Computed values

crystal  system  theory  remark  energy of the molecule beside the bond before it reacts (relative to the free gas and the empty glass) [eV]
vitreous Hf2Si2O5N2  reaction Si-N + H2 → Si-H + H-N of one molecule with one Si-N bond, reaction at one 1.78 Å bond selected for a low product state, where the attacked Si has 3 O and 1 N ligands and the departing N binds 3 Si at 116° and 120° to that bond  rev-vdW-DF2 on r2SCAN+rVV10 geometries  not checked against measurements; a learned potential made the glass; the search is unsure in glasses with a metal  0.43
vitreous HfAl2O5  reaction Hf-O + NH3 → Hf-NH2 + H-O of one molecule with one Hf-O bond, scission of one 1.96 Å bond chosen for its low-energy product, with 6 O around the attacked hafnium and 2 Hf subtending 139° at the leaving oxygen  r2SCAN+rVV10  not checked against measurements; a learned potential made the glass; other bonds change too; the search is unsure in glasses with a metal  0.84